Calculated properties

Calculations on H<sub>i</sub> in PbS [Cmcm] with the study of a defect (r2SCAN+rVV10, against HSE06's band edges) yield a formation energy of the defect with the Fermi level at mid-gap, under growth conditions that favour it of 1.19 eV.

Calculations on MnSiTi [Pnma] with r²SCAN yield a formation enthalpy of -0.65 eV/atom.

With GGA-PBEsol, we obtain for dilute-limit Cu incorporation in Mo<sub>4</sub>Ta<sub>3</sub>W<sub>5</sub> [C2/m] a dilute heat of solution of Cu of 1.68 eV, a solution energy of Cu at the solubility limit of 1.68 eV, a misfit volume of Cu of -4.9 Å^3 and a heat of solution at saturation minus that from the element of 0.00 eV.

Calculations on Lu6Y4Te15 [R-3c] with r2SCAN+D4 yield a magnetic moment of 0.00 μB per atom.

With r2SCAN+rVV10, we obtain for the (100) surface of Hg3Bi4Sb2 [P-1] a surface energy of 0.50 J/m2.

With r2SCAN+rVV10, we obtain for the (010) surface of Rh2Ge3Te3 [P-1] (remark: perhaps lowered by a distortion) a surface energy of 0.66 J/m2.

With r2SCAN+rVV10, we obtain for B5AsP4 [C2221] an average volume per atom of 12.0 Å³ per atom.

Calculations on Bi<sub>2</sub>OY<sub>3</sub> [P4/nmm] with r²SCAN yield a mass density of 7.60 g/cm3, an energy above the lowest-energy combination of other phases of 31 meV/atom, an atomisation energy per atom of 5.09 eV/atom and an electronic DOS g(E<sub>F</sub>) of 0.25 per eV per atom.

Calculations on Gd<sub>2</sub>Ge<sub>2</sub>O<sub>7</sub> [C2/m] with HSE yield a magnetic moment of 0.00 μB per atom.

Calculations on B<sub>7</sub>F<sub>64</sub>GdSb<sub>8</sub> [Pm] with r2SCAN+rVV10 yield a formation enthalpy of -2.69 eV/atom.

Calculations on ordered BeSe<sub>0.5</sub>S<sub>0.5</sub> [Pmc2<sub>1</sub>] with HSE yield a calculated band gap E<sub>g</sub> of 3.86 eV.

With r²SCAN, we obtain for the (210) surface of Zr2TiSi [P42/n] a surface energy of 1.89 J/m2.

Calculations on Cl<sub>6</sub>Cu<sub>2</sub>Re [P2<sub>1</sub>/c] with r2SCAN+rVV10 yield a maximum local magnetic moment of 1.72 μB, a μ_0M_s of 0.00 T and an energetic preference for ferromagnetism over the lowest-lying alternative ordering of -31 meV per magnetic atom.

With an optimally tuned hybrid (PBE-based), we obtain for Br<sub>3</sub>CdIn [Pnma] a SR exact-exchange weight from optimal tuning of 40.9 % and a spatial spread of the Wannier orbital on which the hybrid functional is tuned of 2.24 Å².

Calculations on Fe<sub>2</sub>Ge<sub>2</sub>La [I4/mmm] with r²SCAN yield a maximum local magnetic moment of 2.86 μB, a μ_0M_s of 0.69 T, an absolute value of the spin polarization at E<sub>F</sub> of 41 % and an energetic preference for ferromagnetism over the lowest-lying alternative ordering of 12 meV per magnetic atom.

With r²SCAN, we obtain for Fe9Co17Al6 [Fm-3m] an average volume per atom of 11.4 Å³ per atom.

With r²SCAN, we obtain for La<sub>7</sub>NaRh<sub>4</sub>Ru<sub>3</sub>Si<sub>5</sub> [Imm2] an average surface energy of the equilibrium crystal shape of 0.58 J/m2, a surface area fraction of the dominant form on the equilibrium crystal shape of 65 %, a particle flatness (Wulff model) of 3.76, a crystal elongation from the Wulff construction of 1.01, a degree of sphericity of the equilibrium crystal habit of 0.69 and a formation energy E<sub>f</sub> of 5 nm NPs of -0.659 eV/atom.

Calculations on ordered NiSb<sub>0.5</sub>As<sub>0.5</sub> [Pmmn] with r²SCAN yield an average volume per atom of 15.6 Å³ per atom.

With r2SCANh, we obtain for Ga<sub>7</sub>In<sub>8</sub>P<sub>16</sub>Sb [R3m] a formation enthalpy of -0.34 eV/atom.

Calculations on RaTaO3 [Pm-3m] with r2SCAN+rVV10 yield an average volume per atom of 14.0 Å³ per atom.

With r2SCAN+U, we obtain for CuLaMo<sub>2</sub>Ni<sub>2</sub>O<sub>12</sub>Sr<sub>2</sub> [P2<sub>1</sub>] a mass density of 5.90 g/cm3 and an energy above the lowest-energy combination of other phases of 119 meV/atom.

Calculations on the (211) surface of F<sub>6</sub>K<sub>3</sub>Mo [Ia-3] with r²SCAN (remark: perhaps lowered by a distortion) yield a surface energy of 0.47 J/m2.

Calculations on InNbNi<sub>2</sub> [Fm-3m] with r²SCAN yield a magnetic moment of 0.00 μB per atom.

With r²SCAN, we obtain for BeSiSb2 [I-42d] a mass density of 4.74 g/cm3 and an atomisation energy per atom of 3.36 eV/atom.